DFT results

According to r2SCAN-L, LaNbAl4 (space group F-43m) has an enthalpy of formation of -0.29 eV atom⁻¹.
According to MACE-MPA-0 (machine-learned potential), Pb2TiSiO6 (space group P4/mmm) has an enthalpy of formation of -2.19 eV atom⁻¹.
According to HSE, Sc2NaCuO4 (space group R-3m, No. 166) (1 + 1 superlattice) has an enthalpy of formation of -2.66 eV atom⁻¹.
At the DFT-LDA level, In2GaAsP2 (space group I-4m2, No. 119) shows an enthalpy of formation of -0.25 eV atom⁻¹.
According to GGA-PBEsol, PtCu (space group P4mm, No. 99) has an enthalpy of formation of -0.09 eV atom⁻¹.
According to GAM, B5Al3P5As3 (space group P3m1, No. 156) has an enthalpy of formation of 0.21 eV atom⁻¹.
At the r2SCAN+D3(BJ) level, Cd3HgSeTe3 (space group R3m, No. 160) shows an enthalpy of formation of -0.47 eV atom⁻¹.
At the optB88-vdW level, Sr4InGa5Si2 (space group Imm2, No. 44) shows an enthalpy of formation of -0.54 eV atom⁻¹.
According to r²SCAN, Re9C2N (space group P-62m, No. 189) has an enthalpy of formation of -0.10 eV atom⁻¹.
According to r²SCAN, Li3SbSeS3 (space group Cm, No. 8) has an enthalpy of formation of -0.98 eV atom⁻¹.
At the OFR2 level, Pt3Au2Cu (space group P-3m1, No. 164) shows an enthalpy of formation of -0.04 eV atom⁻¹.
According to GGA-PBEsol, AuBiO4 (space group I-4, No. 82) (remark: doubtful: two programs disagree under PBEsol) has an enthalpy of formation of -0.38 eV atom⁻¹.
According to HSE, TaRhAu2 (space group P4/mmm, No. 123) (remark: doubtful: it includes the strain energy of another functional's geometry) has an enthalpy of formation of 0.02 eV atom⁻¹.
At the DFT-LDA level, Cs2Na3LiAs2 (space group Pm) shows an enthalpy of formation of -0.45 eV atom⁻¹.
According to HSE, ZnAgCu (space group I4mm, No. 107) has an enthalpy of formation of -0.04 eV atom⁻¹.
At the HSE level, Ca3Y2LuRh6 (space group Cmmm) shows an enthalpy of formation of -0.78 eV atom⁻¹.
At the r2SCAN+D3(BJ) level, GaPOSe3 (space group P1, No. 1) (remark: doubtful: it includes the strain energy of another functional's geometry) shows an enthalpy of formation of -0.75 eV atom⁻¹.
At the GGA-PBEsol level, WRu3In2 (space group P4/mmm, No. 123) shows an enthalpy of formation of 0.04 eV atom⁻¹.
According to PET-OMat-S+D3(BJ) (machine-learned potential), arsenic pentaselenide (space group Fdd2, No. 43) has an enthalpy of formation of 0.06 eV atom⁻¹.
At the r2SCAN+rVV10 level, Fe3PbSb2 (space group P-6m2, No. 187) shows an enthalpy of formation of 0.18 eV atom⁻¹.
At the PET-OMat-S (machine-learned potential) level, NaLiBe2Bi2 (space group P-3m1, No. 164) shows an enthalpy of formation of -0.01 eV atom⁻¹.
At the HSE level, MgPt2In (space group I4/mmm, No. 139) shows an enthalpy of formation of -0.84 eV atom⁻¹.
At the r2SCAN+D3(BJ)-ATM level, LuGaO3 (space group R32) shows an enthalpy of formation of -2.88 eV atom⁻¹.
According to SCAN, TiPd6In (space group P4/mmm, No. 123) (remark: doubtful: it includes the strain energy of another functional's geometry) has an enthalpy of formation of -0.63 eV atom⁻¹.